- Ta$_2$AgNaN$_4$ (P1): hybrid DFT (HSE06) energy relative to the I-4 ordering 1.037 meV per atom
- Hg$_2$SiTe$_4$ (P1): DFT (r2SCAN) (remark: doubtful: it includes the strain energy of another functional's geometry) energy relative to the I-4 ordering 52.28 meV per atom